r²SCAN predicts that a Nb2B3(001) slab (#63) (t_film = 6.2 Å) has a work function Φ of 4.31 eV. r²SCAN predicts that a HfPdAgIn(110) slab (#216) (t_film = 4.7 Å) has a work function Φ of 4.16 eV. HSE06 gives a Pd6SiSb2(10-10) slab (#189) (t_film = 18.1 Å) a work function Φ of 4.75 eV. HISS predicts that a thin (10-10)-oriented layer of WCr2 (thickness ≈ 8 Å, Mo substituted for the outermost Cr) has a work function Φ of 4.52 eV. HSE06 predicts that a NbCu2(10-10) slab (#194) (t_film = 4.2 Å) has a work function Φ of 3.77 eV. HISS predicts that a CaAs2(001) slab (#62) (t_film = 15.5 Å) has a work function Φ of 3.46 eV. r²SCAN predicts that a Ru3CuAl8(010) slab (#71) (t_film = 4.2 Å) has a work function Φ of 3.70 eV. HSE06 gives a Mg4Au3In(10-10) slab (#166) (t_film = 4.1 Å) a work function Φ of 3.55 eV. WC gives a thin (0001)-oriented layer of La2Pd6P (≈11-Å-thick layer, indices in the ordered crystal's lattice basis) a work function Φ of 4.28 eV. HSE06 gives an Ir3Rh(100) slab (#139) (t_film = 9.5 Å) a work function Φ of 5.67 eV. r²SCAN gives a Sr3Cu4Al2(110) slab (#12) (t_film = 8.0 Å) a work function Φ of 2.79 eV. BEEF-vdW predicts that a Ti6Sn2O(111) slab (#225) (t_film = 9.5 Å) has a work function Φ of 4.38 eV. PBEsol gives an Y2Pt2In3(001) slab (#12) (t_film = 20.3 Å) a work function Φ of 4.03 eV. rev-vdW-DF2 gives the (101) surface of Hf3Ru2Ir (P4/mmm) (9.2 Å film) a work function Φ of 3.84 eV. LDA gives cadmium replacing antimony (CdSb) (site 3 of 3) in a sheet of ScSb3Se4Te2 (on 1 of 6 sublattice sites) (remark: doubtful) a work function Φ of 6.15 eV. HSE06 predicts that a Cu5Al4(110) slab (#139) (t_film = 16.7 Å) has a work function Φ of 4.46 eV. OFR2 predicts that the (110) surface of Ru2CoNi2Al5 (P4mm) (8.3 Å film) has a work function Φ of 4.81 eV. r²SCAN gives a Ni5As(110) slab (#12) (t_film = 8.1 Å) a work function Φ of 4.95 eV. mBEEF gives a Ti3VC2N2(010) slab (#12) (t_film = 4.5 Å) a work function Φ of 3.87 eV. HSE06 predicts that a thin (11-20)-oriented layer of SrPdSb (thickness ≈ 9 Å, indices referred to the ordered cell, As substituted for the outermost Sb) has a work function Φ of 3.69 eV. HSE06 gives a pyrite-type PdN2(110) slab (t_film = 6.9 Å) (remark: doubtful: a label or description may not fit the structure that was computed) a work function Φ of 4.77 eV. r²SCAN gives a thin (001)-oriented layer of ordered ScTa0.5Nb0.5Ge (thickness ≈ 15 Å, Hf substituted for the outermost Sc) a work function Φ of 2.96 eV. mBEEF predicts that the (10-10) surface of La3IrSn3Ge2 (P-62m) (19.8 Å film) (remark: doubtful: the cells may differ in a second way, such as a distortion that only some of them made, so their differences needn't come from the stated change) has a work function Φ of 2.80 eV. TM gives a Hf5N4(10-11) slab (#166) (t_film = 8.2 Å) a work function Φ of 3.93 eV. PBEsol gives a thin (0001)-oriented layer of Pt2Au (approx. thickness: 14 Å, orientation: {111} (parent cubic basis), substitution: Ir for outermost Pt) a work function Φ of 5.98 eV. r²SCAN predicts that a VMn5Ga4(110) slab (#123) (t_film = 6.0 Å) (remark: doubtful) has a work function Φ of 4.68 eV. PBEsol gives a CaLaPdAu(110) slab (#216) (t_film = 7.6 Å) a work function Φ of 2.97 eV. PBEsol gives a Ti5ZnSb2(101) slab (#140) (t_film = 11.4 Å) a work function Φ of 3.82 eV. r²SCAN gives the (0001) surface of Fe7Co2 (P-3m1) (21.8 Å film) a work function Φ of 3.69 eV. HSE06 predicts that a Zr8CN2(001) slab (#12) (t_film = 4.9 Å) has a work function Φ of 3.94 eV. HSE06 predicts that the (001) surface of CaMgIn (Pnma) (8.7 Å film) has a work function Φ of 3.15 eV. vdW-DF-cx gives a CaLaNiCu(010) slab (#38) (t_film = 7.9 Å) a work function Φ of 2.23 eV.